DFT results

N_O defect near the interface between amorphous HfO<sub>2</sub> and the amorphous InGaZn<sub>4</sub>O<sub>7</sub> beneath it, interface 2, depth 5.5 Å into a-HfO<sub>2</sub>, 4 hafnium neighbors | HSE06 hybrid DFT (remark: one site in one model; includes a wider rearrangement of the stack; not converged with the cell's size; this method missed its lab check; includes rebonding) | vertical level above valence band of amorphous InGaZn4O7 (charge +4 to +5) 0.57 eV | relaxation energy after the vertical transition (charge +4 to +5) 1.76 eV | mass-weighted displacement ΔQ between the charge states (+5/+4) 11.4 amu^½ Å